Crystal & Space group & Functional & Result \\
\hline
MgAgAuIn & No. 216 & DFT (r2SCAN) & partial DOS of Ag 4d states at E$_F$ per eV and Ag atom 0.031; partial DOS of Au 5d states at E$_F$ per eV and Au atom 0.054; partial DOS of In 5s states at E$_F$ per eV and In atom 0.071; partial DOS of In 5p states at E$_F$ per eV and In atom 0.41 \\
La2Pt4InAl3 & P-4m2 & DFT (r2SCAN) & partial DOS of La 5d states at E$_F$ per eV and La atom 0.92; partial DOS of La 4f states at E$_F$ per eV and La atom 0.11; partial DOS of Pt 5d states at E$_F$ per eV and Pt atom 0.31; partial DOS of In 5s states at E$_F$ per eV and In atom 0.044; partial DOS of In 5p states at E$_F$ per eV and In atom 0.66; partial DOS of Al 3p states at E$_F$ per eV and Al atom 0.60 \\
BaPt3In4 & R-3m & DFT (r2SCAN) & partial DOS of Ba 5d states at E$_F$ per eV and Ba atom 0.42; partial DOS of Pt 5d states at E$_F$ per eV and Pt atom 0.24; partial DOS of In 5s states at E$_F$ per eV and In atom 0.082; partial DOS of In 5p states at E$_F$ per eV and In atom 0.41 \\
Ca2Ir3Ge4 & Cmce & DFT (r2SCAN) & partial DOS of Ca 3d states at E$_F$ per eV and Ca atom 0.46; partial DOS of Ir 5d states at E$_F$ per eV and Ir atom 0.61; partial DOS of Ge 4s states at E$_F$ per eV and Ge atom 0.056; partial DOS of Ge 4p states at E$_F$ per eV and Ge atom 0.46 \\